Simulation summary

Compound, Case, Method, Calculated direct band gap [eV], measured
hafnon (HfSiO4), -, DFT (PBE), 5.789, -
claudetite I (As2O3), "freestanding sheet, thickness of 2 layers", HSE06@PBE, 5.348, "bulk As2O3 (monoclinic, P21/c): band gap 4.0 eV"